* bare Ru(0001), C atom (bonded to H and 2 C, and to Ru of the surface; one of 5 alike) of intact adsorbed benzaldehyde, coverage 0.99 per nm²: r2SCAN on r2SCAN+rVV10 geometries atoms-in-molecules (AIM) charge on C in the ground state -0.09 e, Bader charge on core-ionised C, counting the hole's positive charge -1.22 e, increase in the adsorbate's Bader electron population with the core hole (an overestimate of the charge transfer) 0.86, initial-state C 1s CLS range over like atoms (max − min) 0.73 eV
* am-SiO2 with a surface OH concentration of 4.1 per nm², C atom (in a molecule with no bond to the surface; bonded to 2 H and 2 C; one of 2 alike) of intact adsorbed trimethyl(pyrrolidino)silane, coverage 0.69 × 10¹⁴ cm⁻²: r2SCAN on r2SCAN+rVV10 geometries (remark: one small patch, and a learned potential made the glass; the surface is metastable, as it has a lower form; at best metastable, as a reacted form is lower) atoms-in-molecules (AIM) charge on C in the ground state 0.01 e, Bader charge on core-ionised C, counting the hole's positive charge -1.07 e, increase in the adsorbate's Bader electron population with the core hole (an overestimate of the charge transfer) 0.05